DFT results

formula & symmetry & system & theory & unit-cell parameter a [Å] & lattice parameter c [Å] & average distance from the dopant site to its 6 nearest neighbors [Å] & ΔV$_{atom}$/V$_{atom}$ [%] \\
\hline
rhombohedral BrClCs$_{2}$ & R$\bar{3}$m & Se$_\text{Br}$ center, on 1 of 7 sublattice sites & DFT (PBE) & 5.103 & 25.23 & 3.701 & 0.317 \\